Cs$_{2}$TaOCl$_{5}$ (No. 107), neutral Cs$_{i}$, 36 atoms per supercell / GGA-PBEsol (remark: doubtful) / net spin magnetization integrated over the cell 0.500 Bohr magnetons / maximum site-projected spin moment 0.123 Bohr magnetons
La3IrO7 (Cmcm) / SevenNet-0 (machine-learned potential) / atomic volume 15 Å3/atom
Ca$_{2}$AgAl$_{7}$ (No. 21), Zn$_{Al}$ (site 4 of 5), 1 out of 21 / r²SCAN / electronic density of states near the Fermi level (within about 0.4 eV) 0.255 states/eV per atom
SnInSbTe$_{4}$ (No. 160), 2D sheet, 2-layer slab / HSEsol (remark: doubtful) / conduction band minimum below the vacuum level 5.2 eV
BaPd$_{3}$Ga$_{2}$ (No. 191), neutral Vac$_{Ga}$, 36-atom cell, μ$_{i}$ = μ$_{i}$(pure element) / optPBE-vdW (remark: doubtful: it includes the strain energy of another functional's geometry) / defect formation enthalpy ΔH$_{f}$ 1.4 eV
YSc$_{2}$In$_{3}$N$_{6}$ (No. 8), neutral Vac$_{Sc}$ (site 1 of 2), 24-atom cell, μ$_{i}$ = μ$_{i}$(pure element) / TPSS (remark: doubtful: it includes the strain energy of another functional's geometry) / defect formation enthalpy ΔH$_{f}$ 9.1 eV
Fe3Al2 (Fdd2), (010) surface, 9.2 Å film / GGA-PBEsol / magnetization M 1.2 μB/atom
TaCo$_{5}$Al$_{4}$ (No. 123) / optB86b-vdW / calculated bandgap 0.0 eV